CuAl2-type RhZr2, -1.5% biaxial strain in the (001) plane by r²SCAN => relative change in the (001) interplanar spacing 1.632 %
B2Nb2Ta [P4/mbm, #127], +4.5% biaxial strain in the (001) plane by r²SCAN => relative change in the (001) interplanar spacing -2.677 %
AlGaIn2P4 [P-4m2, #115], +0.5% biaxial strain in the (001) plane by r²SCAN => relative change in the (001) interplanar spacing -0.492 %
AsIn2P [P-4m2, #115], +1% biaxial strain in the (001) plane by PBEsol => relative change in the (001) interplanar spacing -1.115 %
Ru9Ta2W [P4/mmm, #123], +0.5% biaxial strain in the (001) plane by PBEsol => relative change in the (001) interplanar spacing -0.514 %
Hg3Te4Zn [P-4m2, #115], +1.2% biaxial strain in the (001) plane by LDA => relative change in the (001) interplanar spacing -1.642 %
CoMoSi2Zr [I-4m2, #119], +1% biaxial strain in the (001) plane by PBEsol => relative change in the (001) interplanar spacing -1.163 %
BCd2LaRu2 [P4/mmm, #123], +1.5% biaxial strain in the (001) plane by PBEsol => relative change in the (001) interplanar spacing -1.385 %
In2Se4Zn [I-4, #82], -2% biaxial strain in the (001) plane by PBEsol => relative change in the (001) interplanar spacing 2.032 %
TiSi2C3 [I-4m2], -1% biaxial strain in the (001) plane by PBE => relative change in the (001) interplanar spacing 0.798 %
Ag2Cu4Ni [I4mm, #107], -3% biaxial strain in the (001) plane by PBEsol (remark: doubtful) => relative change in the (001) interplanar spacing 5.814 %
CuO2Sn [P4mm, #99], +1.5% biaxial strain in the (001) plane by rev-vdW-DF2 => relative change in the (001) interplanar spacing -3.007 %
AsIn2Sb [P-4m2, #115], +1% biaxial strain in the (001) plane by PBE => relative change in the (001) interplanar spacing -1.123 %
Cu2Sc [I4/mmm, #139], +0.8% biaxial strain in the (001) plane by PBE => relative change in the (001) interplanar spacing -0.712 %
TiNbCo4Al2 [P-4m2], +1% biaxial strain in the (001) plane by PBE => relative change in the (001) interplanar spacing -1.083 %
Hf2Zr3O10 [I4/mmm], +1.5% biaxial strain in the (001) plane by PBE => relative change in the (001) interplanar spacing -0.501 %
matlockite-type BaClF [P4/nmm, #129], +2.4% biaxial strain in the (001) plane by PBE => relative change in the (001) interplanar spacing -2.643 %
HfO6Sr2Ti [I4/m, #87], -1.5% biaxial strain in the (001) plane by PBEsol => relative change in the (001) interplanar spacing 0.962 %
As4In5P [I-4, #82], +1% biaxial strain in the (001) plane by PBEsol => relative change in the (001) interplanar spacing -1.168 %
CoNiSi4 [P4/mmm], +2% biaxial strain in the (001) plane by PBEsol => relative change in the (001) interplanar spacing -2.217 %
MgO2Zn [P4/mmm, #123], +1% biaxial strain in the (001) plane by PBE => relative change in the (001) interplanar spacing -0.893 %
Co2ZrSi2 [I4/mmm], +3% biaxial strain in the (001) plane by PBEsol => relative change in the (001) interplanar spacing -2.428 %
CuO4Sn3 [P4mm, #99], -0.8% biaxial strain in the (001) plane by r²SCAN+D3(BJ) => relative change in the (001) interplanar spacing 0.782 %
BiFeO3 [P4mm, #99], +0.8% biaxial strain in the (001) plane by rev-vdW-DF2 => relative change in the (001) interplanar spacing -1.034 %
BaO8SrW2 [I-4, #82], +1.5% biaxial strain in the (001) plane by PBEsol => relative change in the (001) interplanar spacing -1.436 %
Hf3Nb2O10 [I4/mmm, #139], +1.2% biaxial strain in the (001) plane by r²SCAN => relative change in the (001) interplanar spacing -0.554 %
EuGa4 [I4/mmm, #139], +3% biaxial strain in the (001) plane by PBE => relative change in the (001) interplanar spacing -2.528 %
Ba2MnSb4V [I-4m2, #119], -1.5% biaxial strain in the (001) plane by PBEsol (remark: not the ground state; doubtful) => relative change in the (001) interplanar spacing 2.690 %
Co3FeMnPd3 [P4mm, #99], -0.8% biaxial strain in the (001) plane by PBE => relative change in the (001) interplanar spacing 1.248 %
Ca3Cu2FeO6 [P4/mmm], +1% biaxial strain in the (001) plane by PBEsol => relative change in the (001) interplanar spacing -0.435 %
LiInO2 [I41/amd], -1.2% biaxial strain in the (001) plane by PBEsol => relative change in the (001) interplanar spacing 2.146 %
ZrTaC2 [P4/mmm], -0.8% biaxial strain in the (001) plane by PBE => relative change in the (001) interplanar spacing 0.308 %